DFT results

* amorphous Ga-Zn mixed oxide with a molar Ga-to-Zn ratio of 1:5, Zn atom (with a share of the trapped electrons; neighbours O at 1.97, 1.98 and 2.16 Å; nearest metal Zn at 2.48 Å; 1.66 Å from the defect) at an O vacancy holding one H (charge -1; as H on metal; the missing O was bonded to 4 Zn; nearest metals Zn at 1.6 Å, Zn at 1.7 Å, Zn at 1.7 Å, Zn at 2.2 Å and Zn at 3.5 Å): HSE06 ΔSCF on r²SCAN geometries (remark: not checked against measurements; a learned potential made the glass; metals trap two of the electrons, and in HSE06 such forms are almost never as stable as charge +1; without the cell's charged background, about 0.2 eV higher per unit of positive charge) zinc 2p core-level binding energy minus its mean value in the film without defects -0.15 eV
* amorphous In-Zn mixed oxide with a molar In-to-Zn ratio of 1:5, Zn atom (neighbours O at 1.93, 2.00 and 2.07 Å; H at 1.62 Å; nearest metal Zn at 2.57 Å; 1.62 Å from the defect) at an O vacancy holding one H (charge +1; as H on metal; the missing O was bonded to 4 Zn; nearest metals Zn at 1.9 Å, Zn at 2.0 Å, Zn at 2.1 Å, Zn at 3.1 Å and Zn at 3.1 Å): r²SCAN ΔSCF (remark: not checked against measurements; a learned potential made the glass; without the cell's charged background, about 0.2 eV higher per unit of positive charge) zinc 2p core-level binding energy minus its mean value in the film without defects 0.47 eV
* amorphous In-Zn mixed oxide with a molar In-to-Zn ratio of 2:1, Zn atom (with a share of the trapped electrons; neighbours O at 1.94, 1.94 and 2.29 Å; nearest metal In at 2.72 Å; 2.82 Å from the defect) at an O vacancy holding one H (charge -1; as H on metal; the missing O was bonded to 4 In; nearest metals In at 1.7 Å, In at 2.4 Å, In at 2.5 Å, In at 2.5 Å and Zn at 2.8 Å): r²SCAN ΔSCF (remark: not checked against measurements; a learned potential made the glass; it may ionize in a larger cell; metals trap two of the electrons, and in HSE06 such forms are almost never as stable as charge +1; includes a lasting rearrangement of the glass; without the cell's charged background, about 0.2 eV higher per unit of positive charge) zinc 2p core-level binding energy minus its mean value in the film without defects 0.31 eV
* amorphous In-Ga-Zn oxide (In:Ga:Zn = 1:2:1), Zn atom (with a share of the trapped electrons; neighbours O at 1.95, 1.97 and 2.00 Å; nearest metal In at 2.64 Å; 5.17 Å from the defect) at interstitial H (charge -1; as a hydroxyl; nearest metals In at 2.6 Å, In at 2.6 Å, Ga at 2.7 Å, Ga at 2.8 Å and Ga at 3.0 Å): HSE06 ΔSCF on r²SCAN geometries (remark: not checked against measurements; a learned potential made the glass; metals trap two of the electrons, and in HSE06 such forms are almost never as stable as charge +1; includes a lasting rearrangement of the glass; without the cell's charged background, about 0.2 eV higher per unit of positive charge) zinc 2p core-level binding energy minus its mean value in the film without defects 0.07 eV
* α-Al2O3 in R-3c, Si on Al's site next to Zn on Al's site, charge 0, atom: Zn with 6 O at 1.91 to 2.25 Å, part of the defect: HSE06 ΔSCF on r²SCAN geometries (remark: such values missed their lab check, which had only other elements) Zn 2p core-level shift with respect to Zn_Al in the -1 charge state 0.60 eV
* amorphous Ga-Zn mixed oxide with a molar Ga-to-Zn ratio of 5:1, Zn atom (with a share of the trapped electrons; neighbours O at 1.96, 2.00 and 2.09 Å; nearest metal Ga at 2.45 Å; 3.05 Å from the defect) at interstitial H (charge -1; as a hydroxyl; nearest metals Ga at 2.3 Å, Ga at 2.6 Å, Ga at 2.7 Å, Zn at 3.0 Å and Ga at 3.2 Å): r²SCAN ΔSCF (remark: not checked against measurements; a learned potential made the glass; metals trap two of the electrons; includes a lasting rearrangement of the glass; without the cell's charged background, about 0.2 eV higher per unit of positive charge) zinc 2p core-level binding energy minus its mean value in the film without defects 0.05 eV
* amorphous In-Ga-Zn-O (In:Ga:Zn = 2:1:2), metal with a share of the trapped electrons at interstitial H (charge -1; with two electrons trapped on metals): LAK ΔSCF on r²SCAN geometries (remark: not checked against measurements; a learned potential made the glass; without the cell's charged background, about 0.2 eV higher per unit of positive charge; most sites may ionize in a larger cell; most sites include a lasting rearrangement of the glass; most sites are probably less stable than at charge +1) Zn 2p core-level shift (CLS) averaged over 13 Zn sites and referenced to the mean Zn binding energy in the defect-free film -0.22 eV, minimum Zn 2p core-level shift (CLS) across 13 Zn sites, referenced to the mean Zn binding energy in the defect-free film -0.86 eV, highest zinc 2p binding-energy shift among the 13 sites occupied by zinc, with that element's mean in the defect-free film taken as zero 0.24 eV
* amorphous In-Zn mixed oxide with a molar In-to-Zn ratio of 1:2, Zn atom (neighbours O at 1.93, 1.99, 2.15 and 2.38 Å; H at 1.68 Å; nearest metal Zn at 2.62 Å; 1.68 Å from the defect) at an O vacancy holding two H (charge 0; as two H on metals; the missing O was bonded to 2 In and 2 Zn; nearest metals In at 2.1 Å, Zn at 2.2 Å, Zn at 2.4 Å, In at 2.8 Å and Zn at 3.0 Å): LAK ΔSCF on r²SCAN geometries (remark: not checked against measurements; a learned potential made the glass; includes a lasting rearrangement of the glass) zinc 2p core-level binding energy minus its mean value in the film without defects 0.20 eV
* amorphous Ga-Zn mixed oxide with a molar Ga-to-Zn ratio of 2:1, Zn atom (neighbours O at 1.85, 1.90 and 1.95 Å; nearest metal Ga at 2.85 Å; 2.48 Å from the defect) at an O vacancy (charge +2; the missing O was bonded to 2 Ga and 1 Zn; nearest metals Ga at 1.9 Å, Ga at 2.1 Å, Zn at 2.5 Å, Ga at 3.4 Å and Ga at 3.5 Å): LAK ΔSCF on r²SCAN geometries (remark: not checked against measurements; a learned potential made the glass; without the cell's charged background, about 0.2 eV higher per unit of positive charge) zinc 2p core-level binding energy minus its mean value in the film without defects 0.79 eV
* amorphous In-Ga-Zn-O (In:Ga:Zn = 5:1:3), Zn atom (neighbours O at 1.90, 1.91, 2.02 and 2.04 Å; nearest metal Zn at 2.86 Å; 2.56 Å from the defect) at interstitial H (charge +1; as a hydroxyl; nearest metals Zn at 2.3 Å, Zn at 2.4 Å, Zn at 2.6 Å, In at 2.8 Å and Zn at 3.0 Å): r²SCAN ΔSCF (remark: not checked against measurements; a learned potential made the glass; without the cell's charged background, about 0.2 eV higher per unit of positive charge) zinc 2p core-level binding energy minus its mean value in the film without defects 0.24 eV
* amorphous In-Ga-Zn-O (In:Ga:Zn = 5:1:6), Zn atom (neighbours O at 1.92, 2.00 and 2.01 Å; H at 1.56 Å; nearest metal In at 2.89 Å; 1.56 Å from the defect) at interstitial H (charge -1; as H on metal; nearest metals Zn at 1.6 Å, In at 2.0 Å, Zn at 2.4 Å, Zn at 2.6 Å and Zn at 3.2 Å): r²SCAN ΔSCF (remark: not checked against measurements; a learned potential made the glass; usually not the lowest form at this charge; includes a lasting rearrangement of the glass; without the cell's charged background, about 0.2 eV higher per unit of positive charge) zinc 2p core-level binding energy minus its mean value in the film without defects 0.33 eV
* amorphous In-Zn mixed oxide with a molar In-to-Zn ratio of 1:3, Zn atom (neighbours O at 1.96, 2.05 and 2.08 Å; H at 1.75 Å; nearest metal Zn at 2.86 Å; 1.75 Å from the defect) at an O vacancy holding two H (charge 0; as two H on metals; the missing O was bonded to 3 In and 1 Zn; nearest metals In at 1.7 Å, Zn at 2.3 Å, In at 2.4 Å, In at 2.7 Å and In at 3.6 Å): LAK ΔSCF on r²SCAN geometries (remark: not checked against measurements; a learned potential made the glass) zinc 2p core-level binding energy minus its mean value in the film without defects 0.18 eV
* amorphous In-Ga-Zn-O (In:Ga:Zn = 1:1:2), nearest metal to an H on metal at an O vacancy holding one H (charge -1; with two electrons trapped on metals): HSE06 ΔSCF on r²SCAN geometries (remark: not checked against measurements; a learned potential made the glass; without the cell's charged background, about 0.2 eV higher per unit of positive charge; some sites may ionize in a larger cell; some sites include a lasting rearrangement of the glass; most sites are probably less stable than at charge +1) Zn 2p core-level shift (CLS) averaged over 18 Zn sites and referenced to the mean Zn binding energy in the defect-free film 0.11 eV, minimum Zn 2p core-level shift (CLS) across 18 Zn sites, referenced to the mean Zn binding energy in the defect-free film -0.56 eV, highest zinc 2p binding-energy shift among the 18 sites occupied by zinc, with that element's mean in the defect-free film taken as zero 0.58 eV
* amorphous In-Ga-Zn-O (In:Ga:Zn = 3:1:1), Zn atom (with a share of the trapped electrons; neighbours O at 1.96, 1.97 and 2.18 Å; nearest metal Zn at 2.51 Å; 1.55 Å from the defect) at an O vacancy with one H 2.1 Å away (charge -1; as H on metal; the missing O was bonded to 1 In and 3 Zn; the metals nearest to the vacant site are Zn at 1.6 Å, Zn at 1.9 Å, In at 2.0 Å, Zn at 2.7 Å and Zn at 3.3 Å): r²SCAN ΔSCF (remark: not checked against measurements; a learned potential made the glass; it may ionize in a larger cell; metals trap two of the electrons, and in HSE06 such forms are almost never as stable as charge +1; without the cell's charged background, about 0.2 eV higher per unit of positive charge) zinc 2p core-level binding energy minus its mean value in the film without defects 0.01 eV
* amorphous Ga-Zn oxide (Ga:Zn = 1:1), metal with a share of the trapped electrons at an O vacancy holding one H (charge -1; with two electrons trapped on metals): HSE06 ΔSCF on r²SCAN geometries (remark: not checked against measurements; a learned potential made the glass; without the cell's charged background, about 0.2 eV higher per unit of positive charge; some sites may ionize in a larger cell; some sites aren't minima in HSE06; some sites include a lasting rearrangement of the glass) Zn 2p core-level shift (CLS) averaged over 23 Zn sites and referenced to the mean Zn binding energy in the defect-free film -0.16 eV, minimum Zn 2p core-level shift (CLS) across 23 Zn sites, referenced to the mean Zn binding energy in the defect-free film -0.81 eV, highest zinc 2p binding-energy shift among the 23 sites occupied by zinc, with that element's mean in the defect-free film taken as zero 0.59 eV, avg. ΔBE(Zn 2p) (4 sites bonded to 2 O, vs. mean Zn BE of the defect-free film) 0.26 eV, avg. ΔBE(Zn 2p) (18 sites bonded to 3 O, vs. mean Zn BE of the defect-free film) -0.26 eV
* amorphous In-Ga-Zn-O (In:Ga:Zn = 1:1:4), Zn atom (neighbours O at 1.87, 1.89 and 1.94 Å; nearest metal Ga at 2.65 Å; 2.23 Å from the defect) at an O vacancy (charge +2; the missing O was bonded to 1 In and 2 Zn; nearest metals Zn at 1.9 Å, Zn at 2.2 Å, Zn at 2.6 Å, In at 3.0 Å and In at 3.4 Å): r²SCAN ΔSCF (remark: not checked against measurements; a learned potential made the glass; without the cell's charged background, about 0.2 eV higher per unit of positive charge) zinc 2p core-level binding energy minus its mean value in the film without defects 0.83 eV
* amorphous In-Ga-Zn-O (In:Ga:Zn = 1:4:1), Zn atom (with a share of the trapped electrons; neighbours O at 1.89, 1.95 and 2.09 Å; nearest metal In at 2.61 Å; 3.49 Å from the defect) at interstitial H (charge -1; as a hydroxyl; nearest metals Ga at 2.3 Å, Ga at 2.5 Å, Ga at 2.5 Å, Ga at 2.9 Å and In at 3.3 Å): HSE06 ΔSCF on r²SCAN geometries (remark: not checked against measurements; a learned potential made the glass; metals trap two of the electrons, and in HSE06 such forms are almost never as stable as charge +1; includes a lasting rearrangement of the glass; without the cell's charged background, about 0.2 eV higher per unit of positive charge) zinc 2p core-level binding energy minus its mean value in the film without defects -0.45 eV
* non-crystalline Al2O3 layer over a non-crystalline InGa3Zn2O8 underlayer, Zn atom (bonded to 4 O at 1.88 to 2.22 Å; 2.3 Å from the defect's centre; 1.5 Å into the amorphous InGa3Zn2O8 from the interface) at interstitial H (charge +1; 0.9 Å into the amorphous InGa3Zn2O8 from the interface) in a stack: r²SCAN ΔSCF on HSE06 geometries (remark: atoms' shifts narrowly missed their lab check; one small model of the interface) core-level shift (CLS) of Zn 2p from its mean binding energy inside the pristine (defect-free) amorphous InGa3Zn2O8 1.02 eV
* amorphous In-Zn mixed oxide with a molar In-to-Zn ratio of 5:1, Zn atom (neighbours O at 1.89, 2.02, 2.03 and 2.05 Å; nearest metal In at 2.77 Å; 1.33 Å from the defect) at an O vacancy (charge +2; the missing O was bonded to 3 In and 1 Zn; nearest metals Zn at 1.3 Å, In at 2.3 Å, In at 2.4 Å, In at 2.9 Å and Zn at 3.2 Å): r²SCAN ΔSCF (remark: not checked against measurements; a learned potential made the glass; includes a lasting rearrangement of the glass; without the cell's charged background, about 0.2 eV higher per unit of positive charge) zinc 2p core-level binding energy minus its mean value in the film without defects 0.67 eV
* amorphous Ga-Zn mixed oxide with a molar Ga-to-Zn ratio of 1:2, Zn atom (neighbours O at 1.92, 1.92 and 2.05 Å; H at 1.63 Å; nearest metal Zn at 2.60 Å; 1.63 Å from the defect) at an O vacancy with one H 3.9 Å away (charge -1; as H on metal; the missing O was bonded to 4 Zn; the metals nearest to the vacant site are Zn at 1.6 Å, Zn at 1.8 Å, Zn at 1.9 Å, Zn at 2.1 Å and Zn at 2.9 Å): LAK ΔSCF on r²SCAN geometries (remark: not checked against measurements; a learned potential made the glass; it may ionize in a larger cell; metals trap two of the electrons, and in HSE06 such forms are almost never as stable as charge +1; without the cell's charged background, about 0.2 eV higher per unit of positive charge) zinc 2p core-level binding energy minus its mean value in the film without defects -0.17 eV
* amorphous In-Ga-Zn oxide (In:Ga:Zn = 1:3:6), Zn atom (neighbours O at 1.87, 1.90, 1.97 and 2.29 Å; nearest metal Ga at 2.91 Å), defect-free, quenched sample 5: HSE06 ΔSCF on r²SCAN geometries (remark: not checked against measurements; a learned potential made the glass) zinc 2p core-level binding energy minus its mean value in the film without defects 0.48 eV
* amorphous In-Zn oxide (In:Zn = 1:1), Zn atom (neighbours O at 1.97, 1.98, 2.02 and 2.10 Å; nearest metal Zn at 2.95 Å; 2.08 Å from the defect) at an O vacancy (charge +2; the missing O was bonded to 2 In and 2 Zn; nearest metals Zn at 2.1 Å, In at 2.3 Å, Zn at 2.5 Å, In at 3.0 Å and In at 3.6 Å): LAK ΔSCF on r²SCAN geometries (remark: not checked against measurements; a learned potential made the glass; includes a lasting rearrangement of the glass; without the cell's charged background, about 0.2 eV higher per unit of positive charge) zinc 2p core-level binding energy minus its mean value in the film without defects 0.54 eV
* cubic ZnSe, selenium vacancy defect (VSe), charge 0, atom: Zn with 3 Se at 2.52 to 2.60 Å and 2 Zn at 2.92 to 2.93 Å, 1.9 Å from the defect: r²SCAN ΔSCF (remark: such values missed their lab check, which had only other elements) change in zinc 2p binding energy from its perfect-crystal value 0.02 eV, Zn 2p BE shift due to initial-state effects, relative to the perfect lattice 0.14 eV, ΔEB(Zn 2p) due to final-state effects (vs. the pristine host) -0.12 eV
* amorphous In-Ga-Zn-O (In:Ga:Zn = 4:1:1), Zn atom (neighbours O at 2.00, 2.02, 2.08, 2.12 and 2.13 Å; nearest metal In at 3.02 Å), sample 7, generated by quenching, no defect introduced: LAK ΔSCF on r²SCAN geometries (remark: not checked against measurements; a learned potential made the glass) zinc 2p core-level binding energy minus its mean value in the film without defects -0.34 eV